Within DFT-r2SCAN, triclinic Ag3F8 [P-1] (species: F2) is found to have a mean ΔE for complete F2 loss of 3.36 eV per molecule and a theoretical gravimetric F2 release capacity of 32.0 %.